Calculated properties

crystal, symmetry, method, result
BiNiO(AsO4), P-1, DFT (r2SCAN), "mean free path above which phonons carry half of the heat at room temperature (Boltzmann transport, r²SCAN) 52.2 nm; four-phonon (4ph) share of scattering among the phonons responsible for heat transport at room temperature from the Peierls–Boltzmann equation in r2SCAN 5.4 %"
NbP, I41md, DFT (r2SCAN), "mean free path above which phonons carry half of the heat at room temperature (Boltzmann transport, r²SCAN) 144.6 nm; four-phonon (4ph) share of scattering among the phonons responsible for heat transport at room temperature from the Peierls–Boltzmann equation in r2SCAN 2.0 %; lattice thermal conductivity enhancement on isotopic purification at room temperature (r2SCAN) 0 %"
ZrVO4, P2/c, DFT (r2SCAN), "mean free path above which phonons carry half of the heat at room temperature (Boltzmann transport, r²SCAN) 25.6 nm; four-phonon (4ph) share of scattering among the phonons responsible for heat transport at room temperature from the Peierls–Boltzmann equation in r2SCAN 3.7 %"
Bi2Sn2Te5, P-3m1, r2SCAN+rVV10, "mean free path above which phonons carry half of the heat at room temperature (Boltzmann transport, r²SCAN) 10.8 nm; four-phonon (4ph) share of scattering among the phonons responsible for heat transport at room temperature from the Peierls–Boltzmann equation in r2SCAN 11.6 %"
YMoN2, Pnma, DFT (r2SCAN), "mean free path above which phonons carry half of the heat at room temperature (Boltzmann transport, r²SCAN) 61.4 nm; four-phonon (4ph) share of scattering among the phonons responsible for heat transport at room temperature from the Peierls–Boltzmann equation in r2SCAN 2.0 %"
Zr8O2N3, C2/m, DFT (r2SCAN), "mean free path above which phonons carry half of the heat at room temperature (Boltzmann transport, r²SCAN) 55.6 nm; four-phonon (4ph) share of scattering among the phonons responsible for heat transport at room temperature from the Peierls–Boltzmann equation in r2SCAN 3.0 %"
Na3CoO3, P-1, DFT (r2SCAN), "mean free path above which phonons carry half of the heat at room temperature (Boltzmann transport, r²SCAN) 14.9 nm; four-phonon (4ph) share of scattering among the phonons responsible for heat transport at room temperature from the Peierls–Boltzmann equation in r2SCAN 10.4 %"
YSbSe3, R3m, r2SCAN+rVV10, "mean free path above which phonons carry half of the heat at room temperature (Boltzmann transport, r²SCAN) 34.8 nm; four-phonon (4ph) share of scattering among the phonons responsible for heat transport at room temperature from the Peierls–Boltzmann equation in r2SCAN 6.9 %"
PdIn2, Fm-3m, DFT (r2SCAN), "mean free path above which phonons carry half of the heat at room temperature (Boltzmann transport, r²SCAN) 27.1 nm; four-phonon (4ph) share of scattering among the phonons responsible for heat transport at room temperature from the Peierls–Boltzmann equation in r2SCAN 11.9 %"
CoPt3O6, Cmmm, DFT (r2SCAN), "mean free path above which phonons carry half of the heat at room temperature (Boltzmann transport, r²SCAN) 90.1 nm; four-phonon (4ph) share of scattering among the phonons responsible for heat transport at room temperature from the Peierls–Boltzmann equation in r2SCAN 9.5 %"
RuSb4, C2/m, DFT (r2SCAN), "mean free path above which phonons carry half of the heat at room temperature (Boltzmann transport, r²SCAN) 97.1 nm; four-phonon (4ph) share of scattering among the phonons responsible for heat transport at room temperature from the Peierls–Boltzmann equation in r2SCAN 4.5 %"
SmCrB4, Pbam, DFT (r2SCAN), "mean free path above which phonons carry half of the heat at room temperature (Boltzmann transport, r²SCAN) 375.5 nm; four-phonon (4ph) share of scattering among the phonons responsible for heat transport at room temperature from the Peierls–Boltzmann equation in r2SCAN 1.0 %"
Cu3AsTe4, I-42m, r2SCAN+rVV10, "mean free path above which phonons carry half of the heat at room temperature (Boltzmann transport, r²SCAN) 78.6 nm; four-phonon (4ph) share of scattering among the phonons responsible for heat transport at room temperature from the Peierls–Boltzmann equation in r2SCAN 16.1 %"
V2OF5, P1, DFT (r2SCAN), "mean free path above which phonons carry half of the heat at room temperature (Boltzmann transport, r²SCAN) 13.3 nm; four-phonon (4ph) share of scattering among the phonons responsible for heat transport at room temperature from the Peierls–Boltzmann equation in r2SCAN 9.4 %"
V8O, P4_2/mnm, r2SCAN+rVV10, "mean free path above which phonons carry half of the heat at room temperature (Boltzmann transport, r²SCAN) 60.2 nm; four-phonon (4ph) share of scattering among the phonons responsible for heat transport at room temperature from the Peierls–Boltzmann equation in r2SCAN 5.0 %"
HgIn4As4Se, R3m, r2SCAN+rVV10, "mean free path above which phonons carry half of the heat at room temperature (Boltzmann transport, r²SCAN) 23.6 nm; four-phonon (4ph) share of scattering among the phonons responsible for heat transport at room temperature from the Peierls–Boltzmann equation in r2SCAN 29.4 %"